Calculated properties

Al2GeO5 (Cmcm) / PBEsol / calculated smallest direct gap 4.008 eV
Cu2InAlO4 (P2/m) / HSE06 / calculated smallest direct gap 2.661 eV
Zn6HgS6Se (R3m) / r2SCAN / calculated smallest direct gap 1.322 eV
Ga3PO7 (R3m) / DD-RSH-CAM / calculated smallest direct gap 7.573 eV